Simulation summary

- In-Ga-Zn oxide (amorphous, 4:2:3 metal atomic ratio), In atom (bonded to 5 O; 3.19 Å from the defect) at an O vacancy holding one H (charge -1; as H on metal; the missing O was bonded to 1 In, 1 Ga and 2 Zn; nearest metals Ga at 1.7 Å, Zn at 1.9 Å, Zn at 1.9 Å, In at 2.6 Å and Ga at 3.2 Å): DFT (r2SCAN) (remark: such values missed their lab check, which had only other elements; a learned potential made the glass; metals trap two of the electrons, and in HSE06 such forms are almost never as stable as charge +1) ¹¹⁵In NQCC (C_Q) 255 MHz, quadrupolar asymmetry parameter η$_{Q}$ 0.70
- c-indium oxide, In-site Mn, 6-fold O-coordinated In site, mean distance 2.19 Å, total magnetic moment 3 μB for q = +1 and 4 μB for q = 0, metastable configuration for q = +1: DD-r2SCAN ΔQ (+1/0) 2.54 amu^½ Å, peak atomic displacement for the +1/0 charge-state pair 0.30 Å
- bare a-HfO$_{2}$, surface Hf atom (bonded to 5 O, and to S of the adsorbate; 1.7 Å below the adsorbate-free surface's top heavy atom) beside reacted EtSH (split into C2H5S (on Hf) and H (on O)), adsorbed at a surface density of 0.84 × 10¹⁴ per cm²: r2SCAN+rVV10 (remark: one small patch, and a learned potential made the glass; other products may be lower) minimum bond distance r$_{min}$(Hf–O) 2.03 Å, largest bonded Hf–O distance 2.23 Å, Hf–S bond length to the adsorbate 2.46 Å
- ZnMgSe$_{2}$ [P$\bar{4}$m2], Zn-site Co, chemically ordered alloy: hybrid DFT (HSE06) (remark: a charge may not be stable; this method missed its lab check) q$_{max}$ (stable charge states) 0.00 e, lower end of the stable charge-state range -1 e
- the reactant complex of the gas-phase ligand exchange CuI + SiCl4 → CuCl + SiCl3I, singlet: ωB97X-D3(BJ) relative entropy at 298 K and 1 bar (vs. separated reactants) -129.0 J/(mol K), sum of Hirshfeld charges on the atoms of the first reactant -0.21 e
- amorphous Ga-Zn oxide (Ga:Zn = 1:2), Ga atom (bonded to 4 O; 3.92 Å from the defect) at an O vacancy with one H 2.6 Å away (charge -1; as H on metal; the missing O was bonded to 4 Zn; the metals nearest to the vacant site are Zn at 1.5 Å, Zn at 1.6 Å, Zn at 1.8 Å, Zn at 2.1 Å and Zn at 3.5 Å): DFT (r2SCAN) (remark: not checked against measurements; a learned potential made the glass; metals trap two of the electrons, and in HSE06 such forms are almost never as stable as charge +1; without the cell's charged background, about 0.2 eV higher per unit of positive charge; with the core hole its sign may differ) initial-state Ga 1s core-level shift (CLS) from the mean Ga binding energy in the defect-free film 0.01 eV, initial-state Ga 1s core-level binding energy shift relative to the same atom in the defect-free structure -0.07 eV
- interstitial H near the interface of amorphous Al2O3 on monolayer MoS2, 0.1 Å into the monolayer MoS2 from interface 2, bonded to 1 O at charge +1, bonded to 1 Al at charge -1: HISS (remark: one site in one model; one charge is only metastable; includes a wider rearrangement of the stack; not converged with the cell's size; its depth differs with its charge; the same calculation in HSE06 missed its lab check) Fermi level at the +1/0 charge-state crossover, relative to the monolayer MoS$_{2}$ VBM 4.30 eV
- β-ZrF$_{4}$(100) with one added ZrF$_{4}$ unit, reaction Zr(acnac)* + 3 F* → ZrF3(acnac)(g) (acnac = 4-iminopent-2-en-2-olate) at the added Zr atom (originally bonded to 6 F), periodic surface cell, 1.54 nm² in area: ωB97M-V//r2SCAN+rVV10 (remark: not checked against measurements) ΔE$_{des}$ of the etch product 2.66 eV
- near-interface Si dangling bond with two Si neighbours and one O neighbour in Al:HfO$_{2}$/SiO$_{2}$/Si(001), 0.4 Å into the Si from interface 4, the lower (001) face of Si against SiO2, total charge 0, reaction: Si• + H2 → Si-H + H: r2SCAN+rVV10 (remark: one path at one site in one model; the released atom ends up bonded, not free; an end point may not be fully relaxed; the path dips below its start; the reactants have a lower arrangement; the same calculation in HSE06 missed its lab check) E$_{IS}$ relative to neutral DB + H$_{2}$(g) 0.09 eV
- bare β-Ga2O3(010), N atom (bonded to 2 C and Hf) of intact adsorbed Hf(NMe2)4, coverage 0.73 per nm²: r2SCAN on r2SCAN+rVV10 geometries (remark: the surface is metastable, as it has a lower form; partly dissociated, with a bond stretched by over 18%; a bond of the surface opens) ground-state Bader charge of N -1.27 e, final-state Bader charge of N, including the core-hole charge -1.21 e, extra electrons in the adsorbate's Bader volumes with the core hole relative to the ground state (overestimate of charge transfer) 0.25
- reaction Hf(cyclo[CCHCHCHCH])Cp(NH)Cl* → Hf(cyclo[CCHCHCHCH])(NH)Cl* + (Cp)* on Hf/N-terminated HfN(100): r2SCAN+rVV10//rev-vdW-DF2 (remark: this method puts whole depositions too far uphill) reaction energy at infinite separation of the adsorbed species -0.49 eV
- (OH + H)/AlN(10$\bar{1}$0) (one Al-OH bond per top Al, one N-H bond per top N), Si atom (in Cl5Si2; bonded to 2 Cl and Si, and to O of the surface) of the adsorbed product of the step O-H* + Si2Cl6 → O-Si(SiCl3)Cl2* + HCl (SiCl3 = trichlorosilyl), adsorbed at a surface density of 1.08 × 10¹⁴ per cm²: r2SCAN ΔSCF on r2SCAN+rVV10 geometries (remark: its lab check passed, but had no case like this; the surface is metastable, as it has a lower form; the product may have lower forms) binding energy E$_{b}$ of the silicon 2p3/2 level with respect to the vacuum level of the surface without adsorbates (calibrated to one measured line) 107.44 eV
- tetragonal strontium titanate [I4/mcm], Ti-site Sc paired with Sr-site Na, spin-1/2 center with charge -1 and roughly C1 symmetry: hybrid DFT (HSE06) (remark: this charge is never the stable one; some of the distortion may be the host's own) net unpaired spin on all sodium atoms combined 0.00 electrons, net unpaired spin on all oxygen atoms combined 1.08 electrons, net unpaired spin on all scandium atoms combined 0.00 electrons, net unpaired spin on all strontium atoms combined -0.01 electrons, net unpaired spin on all titanium atoms combined -0.07 electrons
- bare ruthenium (0001) substrate, band of the symmetric stretch of H bonded to Ru and Si (mixed with the antisymmetric stretch of H bonded to Ru and Si; 2 modes per cell) at the reacting site before the step SiH2Cl* → SiH2* + Cl* (earlier: SiH2Cl2 dissociates at its bond to Cl), computational cell 1.0 nm² in area: r2SCAN+rVV10 (remark: such values missed their lab check in r2SCAN+rVV10; two H had left the Si atom beforehand, which the equation doesn't show) intensity-weighted average harmonic wavenumber 1843 cm^-1, harmonic frequency of the deuterated isotopologue (D replacing H) 1308 cm^-1
- HCO adsorbed on F-precovered Rh(111) with 9.9 F atoms per nm², slab area 1.01 × 10⁻¹⁴ cm² per cell: rev-vdW-DF2 d(C_ads–Rh_surf), shortest 1.97 Å, d(O_ads–Rh_surf), shortest 2.13 Å, C-H bond length of the adsorbed species 1.11 Å, C-O bond length of the adsorbed species 1.23 Å
- initially bare GaAs(110), after adsorbing 1.5 F per nm², reaction F(g) → F(surface), 1.35 nm² cell: r2SCAN+rVV10 (remark: this method missed its lab check on metals; a rebuilt layer, which a real surface needn't reach) average reaction energy from zero to this coverage -4.12 eV
- gas-phase dissociative ionization e⁻ + SbH2(OSiMe3) → SbH2 + OSiMe3⁺ (rearranged) + 2 e⁻: B2GP-PLYP-D3(BJ)//ωB97X-D3(BJ) (remark: not checked against measurements) thermochemical threshold at 0 K 9.40 eV
- gas-phase dissociative ionization e⁻ + Y(NEtMe)2(OH) → Y(NEtMe)(OH)⁺ (rearranged) + NEtMe + 2 e⁻: ωB97M-V//ωB97X-D3(BJ) (remark: not checked against measurements) thermochemical threshold at 0 K 8.65 eV
- bare Ni(111) slab, surface Ni atom (bonded to 9 Ni, and to N of the adsorbate; 0.1 Å above the adsorbate-free surface's top heavy atom; one of 3 alike) beside the adsorbed product of the step Ti(NMe2)4 → Ti(NMe2)3* + NMe2*, adsorbed at a surface density of 1.20 × 10¹⁴ per cm²: r2SCAN ΔSCF on r2SCAN+rVV10 geometries (remark: its lab check passed, but had no case like this; the product may have lower forms; about the mean of a spin-split line) XPS chemical shift of Ni 2p3/2 from the substrate component 0.08 eV, Ni 2p3/2 XPS shift due to initial-state effects, measured from the substrate's own peak -0.16 eV, ΔBE_final(Ni 2p3/2) vs. substrate peak 0.24 eV
- a-InZnO (In:Zn = 1:3), O atom (bonded to 1 In and 3 Zn; 3.27 Å from the defect) at interstitial H (charge +1; as a hydroxyl; nearest metals Zn at 2.3 Å, Zn at 2.4 Å, In at 2.7 Å, Zn at 2.9 Å and Zn at 3.2 Å): DFT (r2SCAN) (remark: not checked against measurements; a learned potential made the glass; includes a lasting rearrangement of the glass; without the cell's charged background, about 0.2 eV higher per unit of positive charge; with the core hole its sign may differ) initial-state O 1s core-level shift (CLS) from the mean O binding energy in the defect-free film -0.22 eV, initial-state O 1s core-level binding energy shift relative to the same atom in the defect-free structure -0.03 eV
- low quartz (silica), K interstitial paired with Si-site C, charge 0, spin 1/2, about C1 symmetry, nucleus: K with 7 O at 2.35 to 2.80 Å and 1 C at 3.04 Å, part of the defect, 3.04 Å from the atom with the most spin: PBEsol on HSE06 geometries eQV_zz/h for the potassium-39 nucleus -5.60 MHz, net unpaired spin inside the atomic Voronoi polyhedron 0.005 electrons
- reaction VCl$_{4}$(g) + SiHCl$_{3}$(g) → V(SiCl$_{3}$)Cl$_{3}$(g) + HCl(g): ωB97M-V//ωB97X-D3(BJ) (remark: not checked against measurements; spin-contaminated) doublet TS enthalpy relative to isolated reactants (T = 298 K) 175.6 kJ/mol
- bare W(110), surface W atom (bonded to 10 W, and to O of the adsorbate; 0.1 Å above the adsorbate-free surface's top heavy atom) beside intact adsorbed H2O, coverage 0.88 per nm²: PBEsol ΔSCF on r2SCAN+rVV10 geometries (remark: its lab check passed, but had no case like this) W 4f7/2 core-level binding energy (CLBE, Fermi-level reference, aligned to one measured peak) 31.40 eV, XPS chemical shift of W 4f7/2 from the substrate component 0.01 eV
- amorphous In-Ga-Zn oxide (In:Ga:Zn = 2:1:2), Zn atom (bonded to 4 O; 2.80 Å from the defect) at an O vacancy holding one H (charge -1; as H on metal; the missing O was bonded to 1 Ga and 3 Zn; nearest metals Zn at 1.7 Å, Ga at 2.1 Å, Zn at 2.5 Å, Zn at 2.8 Å and In at 2.8 Å): DFT (r2SCAN) (remark: not checked against measurements; a learned potential made the glass; it may ionize in a larger cell; metals trap two of the electrons, and in HSE06 such forms are almost never as stable as charge +1; without the cell's charged background, about 0.2 eV higher per unit of positive charge; with the core hole its sign may differ) initial-state Zn 1s core-level shift (CLS) from the mean Zn binding energy in the defect-free film 0.39 eV, initial-state Zn 1s core-level binding energy shift relative to the same atom in the defect-free structure 0.21 eV